First-principles data

Task: estimate the B2GP-PLYP-D3(BJ)//ωB97X-D3(BJ) result for gaseous Co(tBu-dad)2 (name: bis(1,4-di-tert-butyl-1,4-diazabutadiene)cobalt) (remark: the quartet is spin-contaminated, so the true gap may differ much).
Answer: electronic energy of the quartet relative to the doublet 0.25 eV